Simulation summary

amorphous Si2N2O functionalized with NH2 at 1.7/nm², OH at 3.4/nm² and NH at 3.4/nm², reaction O-H* + MoCl5 → O-MoCl4* + HCl at a full inhibitor layer of (dimethylamino)trimethylsilane (bound by SiMe3(NMe2) + H* → SiC3H9* + C2H7N; 2.5 per nm²), supercell area 1.18 nm², p_gas = 10 Pa by transition-state theory on r2SCAN+rVV10 (remark: not checked against measurements; its edge-sharing tetrahedra may be unusually reactive; one patch of a glass that a learned potential made; the slab has a lower form; with estimated vibrations) -> base-10 logarithm of the per-site net rate in s⁻¹ at 250 °C, assuming no competing reactions -17.9, base-10 logarithm of the per-site net rate in s⁻¹ at 400 °C, assuming no competing reactions -14.0, base-10 logarithm of the per-site net rate in s⁻¹ at 550 °C, assuming no competing reactions -11.5
gaseous dmbd, name: 2,3-dimethyl-1,3-butadiene by binary-encounter-Bethe (BEB) theory on Hartree-Fock orbitals with an ωB97M-V threshold (remark: not checked against measurements) -> total electron ionization cross section at 10 eV 0.279 Å², total electron ionization cross section at 12 eV 0.808 Å², total electron ionization cross section at 15 eV 1.92 Å², total electron ionization cross section at 20 eV 5.00 Å², total electron ionization cross section at 30 eV 9.73 Å², total electron ionization cross section at 50 eV 13.7 Å²
SiMe3(OMe) adsorbed on bare NiSi(010), in the setting Pnma, whose b is the shortest axis, intact molecule, surface coverage 0.89 nm^-2 by r2SCAN+rVV10 (remark: the thin slab distorts; the surface is metastable, as it has a lower form) -> length of the shortest adsorbate-to-surface O-Si bond 1.90 Å, largest Δd(Si-O) on adsorption 0.101 Å, largest Δd(C-O) on adsorption 0.051 Å, largest Δd(Si-C) on adsorption -0.018 Å
perovskite phase of SrTiO3, epitaxial (111) film at +1% misfit strain, monoclinic Cc by r2SCAN+rVV10 (remark: not checked against measurements) -> VBM O fraction 0.98, relative contribution of Ti orbitals to the CB edge 0.91, relative contribution of O orbitals to the CB edge 0.05
bare Ru(0001) surface, HfCl4 adsorbed on a full inhibitor layer of (dimethylamino)trimethylsilane (bound by SiMe3(NMe2) → SiC5H14N* + ½ H2; 1.9 per nm²), supercell area 1.57 nm², p_gas = 10 Pa by transition-state theory on rev-vdW-DF2//r2SCAN+rVV10 (remark: not checked against measurements; it binds more strongly between the inhibitors; rates may be too high at low temperature; with estimated vibrations) -> log10 of the fractional coverage of physisorbed or chemisorbed intact molecules in equilibrium with the gas at 250 °C, not counting reactions -10.1
gaseous AsCl2(OEt), name: dichloro(ethoxy)arsine by binary-encounter-Bethe (BEB) theory on Hartree-Fock orbitals with an ωB97M-V threshold (remark: not checked against measurements) -> total electron-impact ionization cross section at the peak 15.7 Å², electron energy at the peak of the ionisation cross section 76 eV
NbAs (I41md, no. 109), self-supporting film (orientation (001), thickness 0.59 nm), thickness: 4 atomic layers, termination: asymmetric (Nb on top), adsorbate: N (ordered, top side only), coverage: 8.3 atoms/nm² by DFT-r2SCAN (remark: not checked against measurements; for the clean film: magnetic here, unlike the bulk, perhaps spuriously) -> nitrogen adsorption energy ΔE_ads per adatom (referenced to ½ N2, negative if favorable, without zero-point correction) -0.65 eV
clean Si(001)-2×1 at an in-plane strain of +3.0%, reaction Sn (second layer) + Si (top layer) → Sn (top layer) + Si (second layer) (direct exchange between the top two layers; the two bonded atoms swap places directly, with no adatom or vacancy to help), A = 2.51 nm² per surface cell by RPBE//r2SCAN+rVV10 (remark: not checked against measurements) -> reaction energy (ΔE_rxn) -0.47 eV, reaction energy for forming the product at the most favourable site found -0.64 eV
the aqueous cleavage of the Si-N bond of Si(OH)2F-NHSiH3 (a cluster model of silicon nitride) by HF, 3 further explicit waters, etchant at 1 mol/L, associative path by DLPNO-CCSD(T)/CBS//B3LYP-D4 plus ωB97M-V/SMD solvation (remark: this method missed its lab check) -> relative Gibbs energy of the post-reaction complex (25 °C, separated reactants as zero) -36.7 kJ/mol
NH2- and NH-covered beta-phase Si3N4(0001) (6.0 and 6.0 per nm², respectively), surface N atom (bonded to 2 H and Si, and to Hf of the adsorbate; 0.1 Å above the adsorbate-free surface's top heavy atom; one of 3 alike) beside the adsorbed product of the step N-HfCl2(NH2)* + NH3 → N-HfCl(NH2)2* + HCl (earlier: HfCl4 binds at N-H and loses Cl as HCl, then NH3 replaces the grafted group's Cl with NH2, releasing HCl), coverage = 0.67/nm2 by PBEsol ΔSCF on r2SCAN+rVV10 geometries (remark: its lab check passed, but had no case like this; the product may have lower forms) -> BE(N 1s) relative to E_vac of the surface prior to adsorption (single-line experimental calibration) 402.11 eV, N 1s CLS relative to the substrate component 1.55 eV
suspended 6-cation-layer-thick TiO2 membrane cut parallel to the (001) plane of anatase (I41/amd), unpassivated by HSE06 on r2SCAN+rVV10 geometries (remark: not checked against measurements; the k-mesh can miss a band edge) -> electron affinity E_vac − EC (bulk EC, avg. of both faces) 4.25 eV
the reaction CHC(C)O* → CCO* + CH* on Rh(211) precovered with 16.9 O per nm², 1.07 nm² cell by RPBE//rev-vdW-DF2 (remark: the surface itself rearranges; the layer rearranges into a higher form than its reference, and a lower one may exist; an adsorbed state may be short-lived; the layer has a lower arrangement that the search missed; may include a further rebuilding of the surface; the layer is metastable) -> forward barrier Ea,fwd, referenced to the adsorbed reactant 1.02 eV
gas-phase reaction PH2(NEtMe) → PH2(NHMe) + C2H4 by transition-state theory on ωB97M-V//PBE0-D3(BJ) (remark: not checked against measurements) -> lg(k∞/s⁻¹) at T = 200 °C -18.9, lg(k∞/s⁻¹) at T = 300 °C -13.3, lg(k∞/s⁻¹) at T = 400 °C -9.3
polar orthorhombic ZrO2 (space group 29) with cation-site Gd at 12.5% and compensating O vacancies on 3.12% of the O sublattice, coherently strained (001) film, 0% biaxial, disorder represented by one Zr28Gd4O62 quasirandom cell, single ferroelectric domain, 1-axis long, 3-axis parallel to the fluorite-referenced polarization by r2SCAN+rVV10 (remark: not checked against measurements; a more distorted form of the stress-free polar phase is lower) -> piezoelectric stress coefficient e33 -1.09 C/m², piezoelectric stress coefficient e31 -0.14 C/m², piezoelectric stress coefficient e32 -1.17 C/m², piezoelectric stress coefficient e15 0.04 C/m², piezoelectric stress coefficient e24 0.84 C/m²
oxygen vacancy near the a-Al2O3/a-InGaZn4O7 interface, 1.3 Å into the amorphous Al2O3 from interface 2, total charge +2, reaction: H in the O vacancy + H on a nearby anion → the vacancy + H2 by r2SCAN + harmonic transition-state theory (remark: one path at one site in one model; may include a change elsewhere in the stack; only H's modes are counted; no tunnelling; not checked against measurements) -> kinetic isotope effect on the reverse rate constant, kH/kD, at 125 °C 2.2, kinetic isotope effect on the reverse rate constant, kH/kD, at 400 °C 1.9
amorphous mixed oxide of indium, gallium and zinc in the atomic proportions 3:2:1, In atom (neighbours O at 2.04, 2.09, 2.20, 2.21 and 2.27 Å; nearest metal Ga at 3.01 Å; 4.7 Å from the defect) at interstitial H (charge 0; as H on metal; nearest metals Zn at 1.7 Å, Ga at 2.5 Å, In at 2.8 Å, Ga at 2.9 Å and In at 2.9 Å) by DFT-r2SCAN (remark: a learned potential made the glass; this form is never the stable one in HSE06) -> local s spin magnetization inside the PAW sphere 0.001 electrons, p spin population ρp inside the atom's PAW sphere 0.002 electrons, d spin density integrated over the atom's PAW sphere 0.001 electrons
polar orthorhombic (Pca21) ZrO2 with Y on 6.25% of the cation sites and Nb on 6.25% of the cation sites, coherently strained (001) film, +2% biaxial, disorder represented by one Zr28Y2Nb2O64 quasirandom cell, single ferroelectric domain, 1-axis long, 3-axis parallel to the fluorite-referenced polarization by DFT-r2SCAN (remark: not checked against measurements) -> piezoelectric stress coefficient e33 -2.49 C/m², piezoelectric stress coefficient e31 -4.23 C/m², piezoelectric stress coefficient e32 -2.69 C/m², piezoelectric stress coefficient e15 -0.73 C/m², piezoelectric stress coefficient e24 0.51 C/m²
hydrogen transfer from adsorbed CH3CH to the Si-terminated (10-11) surface of hexagonal MoSi2 to form adsorbed CH3C by r2SCAN+rVV10//rev-vdW-DF2 (remark: not checked against measurements) -> ΔE of reaction with adsorbates at infinite separation 0.16 eV
Σ51 (551)[1-10] symmetric tilt grain boundary in fluorite NiSi2 by DFT-r2SCAN -> site-to-nucleus distance of the largest interstitial site 2.49 Å
baddeleyite-type HfO2, hafnium-site copper, charge +1, spin 1, about C1 symmetry, nucleus: Cu with 4 O at 1.80 to 1.84 Å, part of the defect, 1.84 Å from the atom with the most spin by DFT-HSE06 (remark: transition-metal guests' couplings missed their lab check; a lower, rearranged state exists; the ground state is unsure) -> isotropic ⁶³Cu HFCC -49.0 MHz, dipolar ⁶³Cu hyperfine coupling A_dip (A∥ = A_iso + 2A_dip) 8.92 MHz
the aqueous cleavage of the Si-N bond of Si(OH)3-NHSiH3 (a cluster model of silicon nitride) by water (helped by H3PO4), 3 further explicit waters, etchant at 1 mol/L, associative path by ωB97M-V/SMD//B3LYP-D4 (remark: this method missed its lab check; in ωB97M-V/SMD it lies below a neighboring minimum, so is no barrier from that side) -> relative free energy of the second transition structure (H transfer) at 25 °C, with the sum of the isolated reactants set to zero 22.8 kJ/mol
neutral Ni atom interacting with a neutral Cs atom in vacuum, lowest state identified, spin-unrestricted SCF by scalar-relativistic r2SCAN -> expectation value of S² at a separation of 1.3 Å 0.75, expectation value of S² at a separation of 1.4 Å 0.75, expectation value of S² at a separation of 1.5 Å 0.75, expectation value of S² at a separation of 1.6 Å 0.75, expectation value of S² at a separation of 1.8 Å 0.76, expectation value of S² at a separation of 2 Å 0.76
amorphous GaZnO_x (Ga/Zn = 1/2), O atom (neighbours Ga at 1.86 Å (which has 3 O), Zn at 1.94 Å (4 O), Zn at 1.95 Å (4 O); 3.47 Å from the defect) at an O vacancy holding one H (charge 0; as H on metal; the missing O was bonded to 1 Ga and 2 Zn; nearest metals Zn at 1.4 Å, Zn at 2.0 Å, Ga at 2.6 Å, Ga at 3.2 Å and Zn at 3.5 Å) by DFT-r2SCAN (remark: a learned potential made the glass; this form is never the stable one in HSE06) -> local s spin magnetization inside the PAW sphere 0.006 electrons, p spin population ρp inside the atom's PAW sphere 0.079 electrons
α-Al3Y by r2SCAN + spin-orbit coupling (remark: not checked against measurements) -> dimensionless electron–phonon coupling λel-ph 0.271, electron–phonon transport coupling parameter λtr for current along a 0.268, transport electron-phonon coupling constant λtr along c 0.285, ω_log 23.0 meV